First-principles data

NaAgBrCl [P-6m2]; r2SCAN+rVV10; V/N: 27.4 Å3/atom
lithium nitride hydride [I4_1/a]; r2SCAN with spin–orbit coupling; spin splitting of the valence band: 0.00 meV; valence-band spin-splitting coefficient α: 0.00 eV Å; conduction-band spin splitting: 0.00 meV; conduction-band spin-splitting coefficient α: 0.00 eV Å